{"formula": "tungsten carbide", "sg": "P-6m2", "case": "Ar_{i} diffusion, Ar on the C site with that atom kicked out in the ground state, at the highest saddle point for 3D diffusion, where Ar has 5 W and 4 C neighbors and host C is off-lattice", "xc": "r²SCAN", "lower vibrational energy ħω of Ar perpendicular to the migration path (host atoms fixed) [meV]": 56, "energy ħω of the higher of the two Ar modes transverse to the diffusion path (frozen lattice) [meV]": 74}